{"formula": "Li2PaPuO6", "sg": "R-3, No. 148", "xc": "DFT (r2SCAN)", "μ0M [T]": 0.27}
{"formula": "C4H12Co2N2O8P2", "sg": "P-1, No. 2", "xc": "r²SCAN+U+rVV10", "enthalpy of formation [eV atom⁻¹]": -0.98}
{"formula": "In2P2O7", "sg": "P2_1/c, No. 14", "xc": "r²SCAN with spin–orbit coupling", "spin-orbit-induced spin splitting in the valence band [meV]": 0.00, "valence-band spin-splitting strength αv [eV Å]": 0.00, "conduction band spin-splitting energy [meV]": 0.00, "coefficient α of the linear-in-k spin splitting in the conduction band [eV Å]": 0.00}
{"formula": "Ba2Sr8Ni", "sg": "P-1, No. 2", "xc": "DFT (r2SCAN)", "unsigned quadrupole coupling constant (QCC) of Ni [MHz]": 2.48, "frequency of the uppermost Ni NQR line [MHz]": 1.26}
{"formula": "FeRhIr3", "sg": "P-1, No. 2", "xc": "DFT (r2SCAN)", "N(EF) including spin-orbit coupling [per eV per atom]": 0.89, "spin-orbit-corrected cohesive energy E_coh [eV atom⁻¹]": 5.85}
{"formula": "Li2MgBr4", "sg": "Cmmm", "xc": "DFT (r2SCAN)", "B0 [GPa]": 22}
{"formula": "CaNb2F12", "sg": "C2, No. 5", "xc": "r²SCAN+rVV10 shifted to the HSE06 gap", "RI at 589 nm (close to the ab-plane normal)": 1.56, "refractive index at 589 nm in a direction 5° from the a axis": 1.58, "refractive index nb at 589 nm": 1.58}
{"formula": "Ti2FeCoRh2Al2", "sg": "P-4m2", "xc": "DFT (r2SCAN)", "enthalpy of formation [eV atom⁻¹]": -0.79}
{"formula": "Ni5Cu6Zn", "sg": "Cmmm", "xc": "DFT (r2SCAN)", "ħω_p (intraband, unscreened) [eV]": 4.71, "smallest principal value of unscreened ħω_p [eV]": 4.58, "lowest plasmon excitation energy [eV]": 13.27, "−Re(ε)/Im(ε) at a wavelength of 633 nm": 0.54, "fraction of incident sunlight absorbed by an opaque specimen [%]": 33, "fraction of daylight transmitted by a 10-nm-thick film [%]": 27}
{"formula": "B2 LaAg", "xc": "DFT (r2SCAN)", "L*": 78, "CIELAB a*": -9, "yellowness (b*)": 8, "C*ab": 12}
{"formula": "MgCdSe2", "sg": "Pmn21", "xc": "r²SCAN+rVV10", "EFG tensor eigenvalue Vzz for Mg [×10²¹ V/m²]": 1.00, "asymmetry parameter of the electric field gradient at Mg": 0.01, "unsigned quadrupole coupling constant (QCC) of Mg [MHz]": 4.81, "frequency of the uppermost Mg NQR line [MHz]": 1.44, "EFG tensor eigenvalue Vzz for Cd [×10²¹ V/m²]": 7.91, "asymmetry parameter of the electric field gradient at Cd": 0.96}
{"formula": "Tl3PbCu2F9", "sg": "C2", "xc": "r²SCAN+U", "mean atoms-in-molecules (AIM) basin volume for Tl [Å³]": 27.6, "mean atoms-in-molecules (AIM) basin volume for Pb [Å³]": 21.0, "mean atoms-in-molecules (AIM) basin volume for Cu [Å³]": 9.1, "mean atoms-in-molecules (AIM) basin volume for F [Å³]": 13.9}